Simulation summary

According to MACE-MPA-0 (machine-learned potential), cubic In3Te4 (space group Fd-3m) has a minimum optical phonon frequency ω_min at the Γ point (imaginary modes negative) of 12.12 cm^-1.
At the SevenNet-l3i5 (machine-learned potential) level, hexagonal In2GaAlSe6 (space group P-6m2) shows a minimum optical phonon frequency ω_min at the Γ point (imaginary modes negative) of -118.5 cm^-1.